Calculations on rhombohedral BaGe2 (R-3m, rhombohedral) (using the SrGe2 cell parameters) with SCAN yield a density of electronic states g(E) within roughly 0.2 eV on either side of the Fermi level of 0.175 states/eV per atom and a mean Fermi velocity ⟨v_F⟩ of 4.101 10⁵ m/s.
Calculations on orthorhombic ordered TiP0.25Sb0.75 (Cmmm, orthorhombic) with LDA+U yield a density of electronic states g(E) within roughly 0.2 eV on either side of the Fermi level of 0.593 states/eV per atom.
With r2SCAN+SOC, we obtain for VB3 (R-3m) (on the lattice of WB3) a density of electronic states g(E) within roughly 0.2 eV on either side of the Fermi level of 0.435 states/eV per atom.
With PBEsol, we obtain for TiAu4Al3 (P4/mmm) a density of electronic states g(E) within roughly 0.2 eV on either side of the Fermi level of 0.324 states/eV per atom, a Hill-averaged shear modulus G_H of 34.02 GPa, a Hill-averaged Young's modulus of 94.79 GPa, a second-order elastic constant C11 of 218.3 GPa, a second-order elastic constant C12 of 96.18 GPa and a second-order elastic constant C13 of 127.1 GPa.